When AlZrHf (space group P6₃/mmc) is calculated with DFT-r2SCAN, the number of 5d electrons per hafnium atom in filled states is 3.1, the occupied Hf 5d band center relative to the Fermi level is -1.56 eV, the number of 4d electrons per zirconium atom in filled states is 3.1, the occupied Zr 4d band center relative to the Fermi level is -1.45 eV, the number of 3p electrons per aluminum atom in filled states is 2.4 and the occupied Al 3p band center relative to the Fermi level is -2.17 eV. When Mo₂MgBaO₈ (space group P3̄m1) is calculated with DFT-r2SCAN, the number of 5p electrons per barium atom in filled states is 5.9, the occupied Ba 5p band centre relative to the VBM is -10.21 eV, the number of 4d electrons per molybdenum atom in filled states is 3.4, the occupied Mo 4d band centre relative to the VBM is -3.48 eV, the number of 2p electrons per oxygen atom in filled states is 4.9 and the occupied O 2p band centre relative to the VBM is -1.81 eV. When InRbCs₂As₂ (space group Ibam) is calculated with r²SCAN+rVV10, the number of 5p electrons per cesium atom in filled states is 5.9, the occupied Cs 5p band centre relative to the VBM is -9.61 eV, the number of 4p electrons per rubidium atom in filled states is 6.0, the occupied Rb 4p band centre relative to the VBM is -12.08 eV, the number of 5s electrons per indium atom in filled states is 1.1 and the occupied In 5s band centre relative to the VBM is -5.14 eV. When InAu₃Mg₂Gd₃ (space group Amm2) is calculated with DFT-r2SCAN, the number of 5d electrons per gadolinium atom in filled states is 2.3, the occupied Gd 5d band center relative to the Fermi level is -2.20 eV, the number of 4f electrons per gadolinium atom in filled states is 7.0, the occupied Gd 4f band center relative to the Fermi level is -5.70 eV, the number of 5d electrons per gold atom in filled states is 9.6 and the occupied Au 5d band center relative to the Fermi level is -5.10 eV.